Computed values

the reaction CH3NH2* → CH3NH* + H* on Si-terminated ZrSi2(021) (axes c < a < b) was studied in harmonic transition-state theory on rev-vdW-DF2 (remark: this method missed its lab check on barriers), where its log10 of the forward rate constant in s⁻¹ (200 °C) equals 7.0, its log10 of the forward rate constant in s⁻¹ (300 °C) equals 7.9, its log10 of the forward rate constant in s⁻¹ (400 °C) equals 8.6, its log10 of the backward rate constant in s⁻¹ (300 °C, per site at unit coverages) equals -2.4 and its log10 of the reaction probability per collision from the gas (300 °C) equals -0.3.